DFT results

Task: estimate the r2SCAN on HSE06 geometries result for a N–Ta defect pair (N_O–Ta_Zr) in monoclinic zirconia (charge -1, spin 1/2, on the O site with 4 Zr at a mean 2.21 Å, about C1 symmetry, nucleus: Zr with 6 O at 2.07 to 2.32 Å and 1 N at 2.19 Å, 3.26 Å from the atom with the most spin) (remark: not checked against measurements).
Answer: quadrupole coupling eQVzz/h of ⁹¹Zr 27.2 MHz

Q: What does DD-PBE0 on HSE06 geometries give for Ta on Hf's site next to Y on Hf's site in HfZrO4 (space group Pc) (polar orthorhombic phase, Hf and Zr in alternate (001) planes, charge +1, spin 1/2, about C1 symmetry, nucleus: Zr with 7 O at 2.04 to 2.26 Å, 3.13 Å from the atom with the most spin) (remark: a lower, rearranged state exists)?
A: The quadrupole coupling eQVzz/h of ⁹¹Zr is 21.6 MHz and the net spin on the atom (in its Voronoi cell) is -0.007 electrons.

Task: estimate the PBEsol on HSE06 geometries result for a Ba–Zr defect pair (Ba_Hf–Zr_Hf) in m-hafnium oxide (charge -1, spin 1/2, about C1 symmetry, nucleus: Zr with 7 O at 1.93 to 2.28 Å, part of the defect, 4.68 Å from the atom with the most spin) (remark: this charge is never the stable one).
Answer: quadrupole coupling eQVzz/h of ⁹¹Zr 40.1 MHz and net spin on the atom (in its Voronoi cell) 0.000 electrons